Computed values

## α-quartz GeO2, hafnium substitutional on germanium (HfGe), net spin moment: 1 μB for charge +1, 0 μB for charge 0
DD-r2SCAN results
remark: such values missed their lab check
emission width at 0 K (electron capture at charge +1): 0.60 eV

## interfacial N dangling bond backed by two Ga and one Al, with F added, in Si3N4 on the polar faces of Al0.25Ga0.75N, in the Al0.25Ga0.75N, 1.1 Å away from interface 2 with Si3N4, nitrogen face (000-1)
HISS results
remark: one site in one model; the site was built around H, so may be tight; a lower structure may be missing; the passivant doesn't stay bonded at the defect; the defect moves or rebonds away from this site; its depth differs with its charge; not checked against measurements
passivation reaction energy (negative if exothermic) exchanging atoms with F2 molecules (Fermi level at mid-gap of Al0.25Ga0.75N): -2.35 eV
passivation reaction energy (negative if exothermic) from HF, releasing 1/2 H2 (Fermi level at mid-gap of Al0.25Ga0.75N): 0.69 eV

## transition state for the gas-phase protolysis reaction TaCl3I2 + HI → TaCl2I3 + HCl, via the spin-singlet route
ωB97X-D3(BJ) results
H-Cl distance (forming bond): 1.63 Å
H-Cl Mayer bond order (forming bond): 0.36

## bare CoSi2(111) slab whose topmost trilayer is Si–Co–Si, Cl atom (bonded to Si and Co of the surface) of reacted PCl3 (split into P (on Co and Si), 2 × Cl (on Si) and Cl (on Co and Si)), at a coverage of 0.91/nm²
r2SCAN ΔSCF on r2SCAN+rVV10 geometries results
remark: not checked against measurements; other products may be lower
core-level Cl 2p3/2 binding-energy shift (relative to Cl bonded to P in gaseous PCl3, after adding the adsorbate-free surface's work function): -1.96 eV
initial-state part of the Cl 2p3/2 shift (relative to Cl bonded to P in gaseous PCl3, after adding the adsorbate-free surface's work function): 0.60 eV
final-state (screening) part of the Cl 2p3/2 shift (relative to Cl bonded to P in gaseous PCl3, after adding the adsorbate-free surface's work function): -2.56 eV

## V_O defect in the vicinity of the interface between HfO2 and the Ga-terminated (001) surface of GaAs, 0.1 Å into the GaAs from interface 1, the upper cation-terminated (001) face of GaAs against HfO2, total charge 0, reaction: the O vacancy + H2 → 2 H on its cations
r2SCAN+rVV10 results
remark: one path at one site in one model; the products have a lower arrangement; not checked against measurements
energy of the final state relative to the neutral site alone and H2 in the gas: 0.60 eV

## InGaZnO4 (amorphous, low density, 5.24 g/cm³), O atom (neighbours Ga at 1.86 Å (which has 3 O), Zn at 1.99 Å (4 O), In at 2.09 Å (5 O); 2.78 Å from the defect) at an O vacancy (charge 0; the missing O was bonded to 2 Ga and 1 Zn; nearest metals Ga at 1.3 Å, Ga at 1.5 Å, Zn at 3.1 Å, Ga at 3.9 Å and In at 3.9 Å)
r2SCAN with a full core hole results
remark: such values missed their lab check; a learned potential made the glass
shift of the onset of the O K-edge absorption (relative to the same atom without the defect): -0.43 eV
shift of the centroid of the O K-edge absorption (relative to the same atom without the defect): -0.08 eV

## (0001)-oriented AlN with three-quarters of a monolayer of fluorine atoms, referenced to the topmost aluminum layer, Cl atom (bonded to Al, and to Al of the surface; Cl-Al 2.56 Å, Cl-surface Al 2.21 Å) of intact adsorbed AlCl3, at a coverage of 1.00/nm²
PBEsol ΔSCF on r2SCAN+rVV10 geometries results
remark: not checked against measurements; the slab has an unscreened polarization field; partly dissociated, with a bond stretched by over 18%; at best metastable, as a reacted form is lower; a bond of the surface opens
core-level Cl 2p3/2 binding-energy shift (relative to Cl bonded to Al in gaseous AlCl3): -1.14 eV

## Sb interstitial in a-AlN, charge state -1, averaged over the lowest-energy site in each cell
DFT-r2SCAN results
remark: this method missed its lab check; a learned potential made the glass
distance from Sb to its nearest atom: 2.15 Å

## amorphous Ga-Zn oxide (Ga:Zn = 1:5), Zn atom (bonded to 4 O at 1.94 to 2.02 Å) (the higher in coupling of 2 such), defect-free, quenched sample 6
HSE06 on r2SCAN geometries results
remark: such values missed their lab check; a learned potential made the glass
quadrupole coupling C_Q of ⁶⁷Zn: 13.9 MHz

## clean m-ZrO2(-111), Co atom (in C12H10Co2O6; bonded to 4 C and Co, and to O of the surface) of reacted dicobalt hexacarbonyl tert-butylacetylene (rearranged), at a coverage of 0.75/nm²
r2SCAN on r2SCAN+rVV10 geometries results
remark: other products may be lower
Bader charge of Co (ground state): 0.76 e
Bader charge of Co (with the core hole, counting its charge): 0.57 e
adsorbate's gain of Bader electrons with the core hole (which overstates the charge transfer): 0.22

## single Al adatom at a close-packed step of Rh(100)
transition-state theory on r2SCAN+rVV10 with PBEsol's prefactor results
remark: this method missed its lab check on barriers; the program warned about an electronic state; the slab's magnetism may be an artefact
rate per path of descending the step by a hop (25 °C): 2.6e-10 s⁻¹
rate per path of descending the step by a hop (100 °C): 8.7e-06 s⁻¹
rate per path of descending the step by a hop (250 °C): 1.2 s⁻¹
rate per path of descending the step by a hop (400 °C): 890 s⁻¹

## α-Al2O3 (0001) (hydroxylated, bridging OH: 15.3 nm⁻²), N atom (in C12H29N3Ta; bonded to 2 C and Ta; one of 2 alike) of the adsorbed product of the step O-H* + Ta(NtBu)(NEt2)3 → O-Ta(NtBu)(NEt2)2* + HNEt2, at a coverage of 0.73/nm²
PBEsol ΔSCF on r2SCAN+rVV10 geometries results
remark: not checked against measurements; the product may have lower forms
core-level N 1s binding-energy shift (relative to N bonded to 2 C and Ta in gaseous Ta(NtBu)(NEt2)3): -1.39 eV

## reaction of HF with MoO2(OH)–OMoO2OH (model compound for MoO3) that cleaves the Mo–O linkage in aqueous solution, pathway with the entering group first bound to the metal, at 1 M etchant with 3 more explicit waters
r2SCAN-D4/SMD//B3LYP-D4 results
remark: this method missed its lab check; the metal has fewer neighbors than in many solids, so may react far more easily than its film; the metal may hold too few waters; ωB97M-V's barriers on metals are below measured ones; forms with a further bridge, which can be much lower, were left out
Gibbs energy barrier at 25 °C (largest rise from the reactants or any minimum reached first): 28.7 kJ/mol
log10 of the Eyring rate per bond in s⁻¹ (25 °C, 1 mol/L of etchant): 7.8

## IrO2 (P42/mnm), rutile-type, (001)[010] shear, all other stress components relaxed
DFT-r2SCAN results
remark: run without spin, though a magnetic state lies lower at the highest stress
strain normal to the plane (at 1.4% shear strain): 0.0 %
strain normal to the plane (at 3.5% shear strain): 0.0 %
strain normal to the plane (at 7% shear strain): -0.1 %
strain normal to the plane (at 10.5% shear strain): -0.2 %
strain normal to the plane (at 14% shear strain): -0.3 %
strain normal to the plane (at 17.5% shear strain): -0.5 %

## amorphous ternary oxide containing indium and zinc in a mole ratio of 1 to 2, O atom (bonded to 3 In; 2.99 Å from the defect) at interstitial H (charge -1; as a hydroxyl; nearest metals In at 2.4 Å, Zn at 2.5 Å, Zn at 2.5 Å, In at 2.6 Å and Zn at 3.4 Å)
DFT-r2SCAN results
remark: not checked against measurements; a learned potential made the glass; it may ionize in a larger cell; metals trap two of the electrons, and in HSE06 such forms are almost never as stable as charge +1; without the cell's charged background, about 0.2 eV higher per unit of positive charge; with the core hole its sign may differ
initial-state O 1s binding-energy shift (relative to its element's mean in the defect-free film): -0.43 eV
initial-state O 1s binding-energy shift (relative to the same atom without the defect): 0.11 eV

## Si3H8(a) → SiH3SiH2SiH2(a) + H(a) on Si-terminated TaSi2(10-12) predosed to a coverage of 6.5 I atoms/nm², 1.53 nm² surface supercell
harmonic transition-state theory on RPBE//rev-vdW-DF2 results
remark: the surface itself rearranges; an adsorbed state may be short-lived; it may split as it lands; the search may have missed a lower arrangement of the layer; the barrier may be far too high, as the top wasn't joined to the reactant; no saddle, as the path falls straight to the products; further bonds break past the saddle; the reactant is unbound in this method, so this means little
log10 of the forward rate constant in s⁻¹ (200 °C): -20.1
log10 of the forward rate constant in s⁻¹ (300 °C): -14.8
log10 of the forward rate constant in s⁻¹ (400 °C): -11.0

## reaction Ir(MeCp)(chd)* → Ir(MeCp)* + chd* on Ir(211) precovered with 7.7 NH per nm², 1.82 nm² cell, chd: 1,3-cyclohexadiene
harmonic transition-state theory on RPBE//rev-vdW-DF2 results
remark: the barrier may be far too high, as the path may not begin at the reactant's lowest pose; a lower path may have been missed; DFT didn't follow the whole path; may be too fast, as any rise to the separated fragments isn't counted
log10 of the reaction probability per collision from the gas (300 °C, if the layer doesn't block it): -33.4

## a-In–Ga–Zn–O with cation ratio In:Ga:Zn = 1:3:2, Ga atom (bonded to 5 O; 3.73 Å from the defect) at an O vacancy holding one H (charge +1; as H on metal; the missing O was bonded to 2 Ga and 2 Zn; nearest metals Zn at 1.7 Å, Ga at 1.9 Å, Ga at 2.3 Å, Zn at 2.4 Å and Ga at 3.4 Å)
HSE06 on r2SCAN geometries results
remark: such values missed their lab check; a learned potential made the glass
quadrupole coupling C_Q of ⁷¹Ga: -20.3 MHz

## iron adatom on copper (111), no reaction with the surface
r2SCAN+rVV10 results
remark: this method missed its lab check
binding energy against the free atom (positive if bound): 3.02 eV

## additional Cl atom in a-Ta50N32O18, not ZPE-corrected, mean across cells
DFT-r2SCAN results
remark: not checked against measurements; a cell of the glass isn't fully settled; the settled glass's own saddles weren't calculated, which makes the barrier unsure; an unconverged hop may be higher; leaves out a cell with no converged saddle; for H in metallic glasses such barriers are mostly above the measured ones; a learned potential made the glass
activation energy of permeation (per atom, from Cl2 gas): 3.19 eV

## Ru (P63/mmc), Ti-H pair (Ti on Ru's site and interstitial H), 96-site supercell, 3.29 Å apart, sharing 3 host neighbours, H beside 6 Ru
DFT-r2SCAN results
change in the relaxation volume on pairing: -0.1 Å³
largest displacement of a host atom: 0.05 Å
Bader charge of Ti: 1.43 e
shortest Ti-Ru distance: 2.66 Å
displacement of Ti off the lattice site: 0.00 Å
Bader charge of H: -0.20 e

## isolated Cl adatom on siloxane-terminated α-quartz SiO2(0001)
transition-state theory on rev-vdW-DF2 results
remark: the same calculation in r2SCAN+rVV10 missed its lab check on barriers; the prefactor is assumed, and may be tenfold off; only a scale, as the barrier is under 3 kT
rate per path of hopping in the second easiest direction (100 °C): 3.9e+11 s⁻¹
rate per path of hopping in the second easiest direction (250 °C): 1.3e+12 s⁻¹
rate per path of hopping in the second easiest direction (400 °C): 2.7e+12 s⁻¹

## β-Si3N4(0001) with 6.0 × 10¹⁴ NH2/cm² and 6.0 × 10¹⁴ NH/cm², etch step (*N)SnF3 + HF(g) + H2O(g) → *NH + H2O(g) + SnF4(g) (HF breaking the last Sn-N back bond, with H2O as the proton's relay; once the site has reacted with 2 HF; Sn in place of the reacting Si atom; the site also has a dative bond to *NH; the site also has a dative bond to *NH2), 1.50 nm² supercell
r2SCAN+rVV10 results
remark: a proton is already shared or passed in the adsorbed state; the saddle covers only part of the step
zero-point correction to the activation barrier (from the adsorbed state): 0.05 eV

## cleavage of adsorbed SiH4 to adsorbed SiH3 plus adsorbed H on Ru/Si-terminated CsCl-type RuSi(110) precovered to 6.2 CO per nm², 0.97 nm² surface supercell
RPBE//rev-vdW-DF2 results
reverse activation barrier from the separately adsorbed products: 0.91 eV
energy of the transition state relative to the gas-phase reactant: 0.67 eV
energy of the transition state less that on the clean surface, both relative to the gas: 1.20 eV